Calculated properties

crystal & space group & case & functional & remark & result \\
\hline
Ru(cymene)(tmm) adsorbed on Ru(0001) & - & cymene: p-cymene, tmm: trimethylenemethane & detailed balance with unit sticking on optB88-vdW//rev-vdW-DF2 & the same calculation in rev-vdW-DF2 missed its lab check on binding energies & log10 of the desorption rate constant in s⁻¹ at 200 °C -0.5; log10 of the desorption rate constant in s⁻¹ at 300 °C 2.8; log10 of the desorption rate constant in s⁻¹ at 400 °C 5.1 \\
amorphous SiO2 with 4.1 OH per 100 Å² of surface & - & reaction [C4H9O3P]H* + HfI4 → [C4H9O3P]HfI3* + HI at a full inhibitor layer of butylphosphonic acid (bound by BuPO3H2 + OH* → PC4H10O3* + H2O; 3.4 per nm²), less one molecule per cell,, 10 Pa gas pressure, 1.45 nm² cell & transition-state theory on optB88-vdW//r2SCAN+rVV10 & not checked against measurements; from a constrained structure, not a true saddle; one patch of a glass that a learned potential made; the products lie above the transition state; the slab has a lower form; with estimated vibrations & activation energy for reaction out of the adsorbed state from the Arrhenius equation at 250 °C 0.45 eV; decadic logarithm of the rate coefficient in s⁻¹ for reaction out of the adsorbed state at 250 °C 8.8; log10 of the fraction of impinging molecules that react at 250 °C 0.0 \\
CCHCCHCO/Rh(111) & - & - & r2SCAN+rVV10//rev-vdW-DF2 & the same calculation in rev-vdW-DF2 missed its lab check; the slab's lower magnetic state isn't used & E_f [CH4(g)/H2O(g)/H2(g) reference] 6.08 eV \\
ZnSe & F-43m & intrinsic stacking fault on (111), under 3% compressive strain along the plane's normal, counting the work against that constant stress, repeated every 44 Å & TASK on r2SCAN geometries & not checked against measurements; a shift away from the gap comes only from the repetition & calculated bandgap narrowing -0.024 eV; valence band maximum relative to that of the perfect crystal -0.008 eV; CBM shift relative to the perfect crystal 0.015 eV \\
clean Si-Co-Si trilayer-terminated CoSi2(111) & - & surface Si atom (bonded to 3 Co and 3 Si, and to C of the adsorbate; level with the adsorbate-free surface's top heavy atom) beside intact adsorbed CH3, at a coverage of 0.91/nm² & PBEsol ΔSCF on r2SCAN+rVV10 geometries & its lab check passed, but had no case like this & binding energy of the Si 2p3/2 photoemission line (zero at the Fermi level, calibrated using one measured line) 99.17 eV; Si 2p3/2 relative binding energy (substrate line set to zero) -0.41 eV \\
low-density a-InGaZnO4 model with ρ = 4.75 g·cm⁻³ & - & O atom (bonded to 2 In and 2 Zn; 3.16 Å from the defect) at interstitial H (charge -1; as H on metal; nearest metals Zn at 1.7 Å, In at 1.8 Å, Zn at 2.9 Å, In at 3.2 Å and Ga at 3.3 Å) & HSE06 on r2SCAN geometries & such values missed their lab check; a learned potential made the glass; usually not the lowest form at this charge & ¹⁷O quadrupolar coupling constant C_Q 1.65 MHz \\
otherwise unpassivated Si(001)-(2×1) & - & reaction BH* → B* + H* (decomposition of an adsorbed fragment; the group's H moves to a surface Si atom that is two bonds from its site) bridging the two atoms of one dimer (Si and Si), surface cell area 2.36 nm² & transition-state theory on HSE06-D3(BJ)//r2SCAN+rVV10 & r2SCAN+rVV10 missed its lab check on barriers & common logarithm of the reaction rate constant over the barrier (s⁻¹) at T = 400 °C -0.2; common logarithm of the reaction rate constant over the barrier (s⁻¹) at T = 600 °C 2.8; common logarithm of the reaction rate constant over the barrier (s⁻¹) at T = 800 °C 4.7; common logarithm of the reaction rate constant over the barrier (s⁻¹) at T = 1000 °C 6.0 \\
TiO2 in its rutile form & - & (001) film strained 25% of the way to the lattice of MoO2, space group I212121, the ideal rutile cell's axes a ≤ b & DFT (PBEsol) & the same calculation in PBEsol on the r2SCAN+rVV10 structure missed its lab check; its symmetry isn't settled & electronic dielectric constant along a 6.91; high-frequency dielectric constant along b 6.91; optical dielectric constant along the c axis 8.65 \\
bare Ru(0001) versus amorphous Al2O3 with 7.2 OH per nm² & - & initial uptake of trimethylaluminium after the inhibitor acetic acid (100 Pa; a full layer wherever it stays), precursor at 10 Pa & transition-state theory on optB88-vdW//r2SCAN+rVV10 (no better than guessing on published processes) & r2SCAN+rVV10 missed its lab check on sticking probabilities; first steps on ideal surfaces, not a film's selectivity; one patch of a glass that a learned potential made; the limits are for a further step that takes 1 s or no time; the slab has a lower form; this approach missed its lab check on selectivity; uptake on Al2O3 is rough; uptake on Ru(0001) may be too low & lower limit of the common logarithm of the Ru(0001)-to-Al2O3 uptake-rate ratio at 150 °C -17.0; upper end of the range of log10(rate on Ru(0001) / rate on Al2O3) for uptake at 150 °C -11.1 \\
monoclinic HfO2 & - & Pb substitutional on Hf, M_tot = 1 μ_B at q = -1, M_tot = 0 μ_B at q = -2 & hybrid DFT (HSE06) & one charge is never the lowest (negative U) & configuration-coordinate difference ΔQ between the q = -1 and q = -2 equilibrium geometries 1.73 amu^½ Å; largest atom displacement on changing charge state, -1/-2 0.14 Å \\
H2S adsorbed on 4H-SiC(000-1), with one H on each top C atom & - & coverage 1.02 per nm², intact & r2SCAN+rVV10 & - & surface deformation energy 0.00 eV; E_def(adsorbate) 0.00 eV; adsorbate-surface interaction energy relative to the deformed fragments -0.15 eV; Ec^nl contribution to E_ads -0.11 eV; ΔZPVE upon adsorption 0.03 eV; highest normal-mode wavenumber of the adsorbate in the harmonic approximation 2697 cm-1 \\
elementary step CH2CCH* + * → CHCCH* + H* on Mo(110) & - & - & harmonic transition-state theory on rev-vdW-DF2 & this method missed its lab check on barriers & log10 of the forward rate constant in s⁻¹ at 200 °C 7.1; log10 of the forward rate constant in s⁻¹ at 300 °C 8.1; log10 of the forward rate constant in s⁻¹ at 400 °C 8.8; 300 °C reverse rate constant per site at unit coverages, log10(k/s⁻¹) 4.3 \\
one gold atom on an unsupported 1H-MoS2 monolayer with a pair of sulfur vacancies stacked directly above one another in the two faces & - & adsorption minimum, periodically repeated 79-atom sheet & HSE06+rVV10 on r2SCAN+rVV10 geometries & - & top filled electronic level, measured from the vacuum level on the side where the atom sits -5.51 eV; lowest unoccupied level relative to vacuum on the atom side -4.40 eV \\
aqueous cleavage of the Al-O bond of [AlF2(H2O)3-OH2]⁺ by water & - & +3 explicit H2O, pure H2O, H2O exchange & ωB97M-V/SMD//B3LYP-D4 & this method missed its lab check & ΔEel(separated reactants → reactant complex) -64.4 kJ/mol; ΔE‡ for Al–O cleavage relative to separated reactants -27.8 kJ/mol; electronic energy change from the isolated reactants to the product complex -64.5 kJ/mol \\
monoclinic ZrO2 & P21/c & Rh on Zr's site, charge -1 & DFT (r2SCAN) & such values missed their lab check, which had only other elements & zirconium 3d initial-state core-level shift (CLS) in binding energy with respect to the pristine crystal, for the one atom with the lower value among 2 inequivalent types 3.8 Å from the center of the defect -0.36 eV; initial-state chemical shift of the zirconium 3d binding energy, referenced to the perfect lattice, for the atom with the higher value of 2 distinct kinds lying 3.8 Å from the centre of the defect -0.27 eV \\
clean TiN(100) & - & reaction RuO4 → RuO3* + O* at a full inhibitor layer of CF3COOH (bound by CF3COOH → C2O2F3* + ½ H2; 5.6 per nm²), 10 Pa gas pressure, 1.78 nm² cell & transition-state theory on rev-vdW-DF2//r2SCAN+rVV10 & not checked against measurements; from a constrained structure, not a true saddle; other bonds change too; the inhibitors move aside, over an unknown barrier; the top may be a constrained point on the way into the layer; with estimated vibrations & decadic logarithm of the reverse reaction rate constant, k in s⁻¹, at 250 °C -0.5 \\